FePd7 (space group I4/mmm)
functional: r2SCAN
theoretical density: 11.34 g cm⁻³
E_hull (compound itself excluded from the hull): 5 meV atom⁻¹
atomization energy per atom: 4.28 eV/atom
Fermi-level density of states: 0.73 per eV per atom

SnMo2O7 (space group C2/c)
functional: r2SCAN+rVV10
theoretical density: 6.02 g cm⁻³
E_hull (compound itself excluded from the hull): 33 meV atom⁻¹
atomization energy per atom: 5.59 eV/atom
Fermi-level density of states: 0.31 per eV per atom

cubic Co10GeB3 (space group Fm-3m)
functional: r2SCAN
theoretical density: 8.36 g cm⁻³
E_hull (compound itself excluded from the hull): 61 meV atom⁻¹
atomization energy per atom: 5.06 eV/atom
Fermi-level density of states: 1.08 per eV per atom

RbBC8 (space group P-62m)
functional: r2SCAN+rVV10
theoretical density: 2.30 g cm⁻³
E_hull (compound itself excluded from the hull): 5 meV atom⁻¹
atomization energy per atom: 6.98 eV/atom

tetragonal WGaSi (space group P4/nmm)
functional: r2SCAN
theoretical density: 10.20 g cm⁻³
E_hull (compound itself excluded from the hull): 230 meV atom⁻¹
atomization energy per atom: 5.12 eV/atom
Fermi-level density of states: 0.21 per eV per atom

orthorhombic BaRuF5 (space group P2_12_12_1)
functional: r2SCAN+U
theoretical density: 5.52 g cm⁻³
E_hull (compound itself excluded from the hull): -17 meV atom⁻¹

rhombohedral Cs12BaI14 (space group R-3)
functional: r2SCAN
theoretical density: 4.30 g cm⁻³
atomization energy per atom: 2.83 eV/atom

trigonal CaTa2S6 (space group P-3), spin polarisation off
functional: r2SCAN
theoretical density: 4.70 g cm⁻³
atomization energy per atom: 5.33 eV/atom

monoclinic Cu2ZnNiO5 (space group P2/m)
functional: r2SCAN+U
theoretical density: 6.19 g cm⁻³
E_hull (compound itself excluded from the hull): 26 meV atom⁻¹

monoclinic Mo3As5 (space group C2/m)
functional: r2SCAN+rVV10
theoretical density: 7.67 g cm⁻³
E_hull (compound itself excluded from the hull): 101 meV atom⁻¹
atomization energy per atom: 4.37 eV/atom
Fermi-level density of states: 0.19 per eV per atom

Nb3Fe2Pd (space group Fd-3m)
functional: PBEsol
theoretical density: 9.25 g cm⁻³
E_hull (compound itself excluded from the hull): 200 meV atom⁻¹
Fermi-level density of states: 0.99 per eV per atom

monoclinic PdMoO4 (space group Pc)
functional: r2SCAN
theoretical density: 6.59 g cm⁻³
atomization energy per atom: 4.96 eV/atom

orthorhombic BaIrTe3 (space group Pnma)
functional: r2SCAN+rVV10
theoretical density: 7.92 g cm⁻³
E_hull (compound itself excluded from the hull): 138 meV atom⁻¹
atomization energy per atom: 4.38 eV/atom
Fermi-level density of states: 0.55 per eV per atom

monoclinic Ir2OS3 (space group P2_1/c)
functional: r2SCAN+rVV10
theoretical density: 9.10 g cm⁻³
E_hull (compound itself excluded from the hull): 99 meV atom⁻¹
atomization energy per atom: 5.11 eV/atom

Li2FeTe2 (space group C2/m)
functional: r2SCAN
theoretical density: 4.77 g cm⁻³
atomization energy per atom: 3.05 eV/atom

orthorhombic Cu2SiSeS2 (space group Imm2)
functional: r2SCAN
theoretical density: 4.45 g cm⁻³
E_hull (compound itself excluded from the hull): 5 meV atom⁻¹
atomization energy per atom: 3.97 eV/atom

rock-salt magnesium selenide (space group Fm-3m)
functional: r2SCAN
theoretical density: 4.18 g cm⁻³
E_hull (compound itself excluded from the hull): 11 meV atom⁻¹
atomization energy per atom: 3.58 eV/atom
expt.: density 4.27 g/cm³ (halite type); MgSe (phase not stated): cohesive energy 662 kJ/mol (heats of formation)

GaTi3O6 (space group P-1)
functional: r2SCAN+U
theoretical density: 4.19 g cm⁻³
E_hull (compound itself excluded from the hull): 34 meV atom⁻¹
Fermi-level density of states: 0.09 per eV per atom

orthorhombic BaGe2NbN5 (space group P2_12_12_1)
functional: r2SCAN
theoretical density: 5.13 g cm⁻³
E_hull (compound itself excluded from the hull): 29 meV atom⁻¹
atomization energy per atom: 5.15 eV/atom

tetragonal BaGdO (space group P4/nmm)
functional: r2SCAN
theoretical density: 4.88 g cm⁻³
atomization energy per atom: 4.99 eV/atom
Fermi-level density of states: 0.28 per eV per atom

orthorhombic ScAlZrSe5 (space group Pnma)
functional: r2SCAN+rVV10
theoretical density: 4.40 g cm⁻³
E_hull (compound itself excluded from the hull): 45 meV atom⁻¹
atomization energy per atom: 4.91 eV/atom

CaScCF (space group P21/m)
functional: r2SCAN
theoretical density: 2.73 g cm⁻³
E_hull (compound itself excluded from the hull): 180 meV atom⁻¹
atomization energy per atom: 5.37 eV/atom

Ag4WO5 (space group P4212)
functional: r2SCAN
theoretical density: 7.69 g cm⁻³
E_hull (compound itself excluded from the hull): 2 meV atom⁻¹
atomization energy per atom: 4.39 eV/atom

trigonal ThAu2P2 (space group P-3m1)
functional: r2SCAN
theoretical density: 10.96 g cm⁻³
E_hull (compound itself excluded from the hull): 56 meV atom⁻¹
atomization energy per atom: 4.66 eV/atom

In8C (space group P21/c)
functional: r2SCAN
theoretical density: 6.92 g cm⁻³
atomization energy per atom: 2.96 eV/atom
Fermi-level density of states: 0.40 per eV per atom

Zr2Mn5Sn3 (space group I4/mmm)
functional: r2SCAN
theoretical density: 7.16 g cm⁻³
E_hull (compound itself excluded from the hull): 13 meV atom⁻¹
atomization energy per atom: 4.00 eV/atom
Fermi-level density of states: 0.44 per eV per atom

ThMn12-type titanium beryllide
functional: r2SCAN
theoretical density: 2.33 g cm⁻³
E_hull (compound itself excluded from the hull): -2 meV atom⁻¹
atomization energy per atom: 4.02 eV/atom
Fermi-level density of states: 0.22 per eV per atom
expt.: density 2.29 g/cm³ (polycrystal, pressed sample, 100% dense)

monoclinic NbN2 (niobium dinitride) (space group C2/m)
functional: r2SCAN
theoretical density: 6.60 g cm⁻³
atomization energy per atom: 6.16 eV/atom
Fermi-level density of states: 0.041 per eV per atom

rhombohedral NbCO4 (space group R-3)
functional: r2SCAN+rVV10
theoretical density: 3.14 g cm⁻³
E_hull (compound itself excluded from the hull): 61 meV atom⁻¹
atomization energy per atom: 6.48 eV/atom

orthorhombic Ta5Si4 (space group Pnma)
functional: r2SCAN
theoretical density: 12.08 g cm⁻³
E_hull (compound itself excluded from the hull): 100 meV atom⁻¹
atomization energy per atom: 7.01 eV/atom
Fermi-level density of states: 0.49 per eV per atom

orthorhombic BiAuHfTe4 (space group Pnma)
functional: r2SCAN+rVV10
theoretical density: 8.46 g cm⁻³
E_hull (compound itself excluded from the hull): 37 meV atom⁻¹
atomization energy per atom: 3.79 eV/atom

Ho4Ga2AlSi2 (space group C2/m)
functional: r2SCAN
theoretical density: 7.66 g cm⁻³
E_hull (compound itself excluded from the hull): 33 meV atom⁻¹
Fermi-level density of states: 0.54 per eV per atom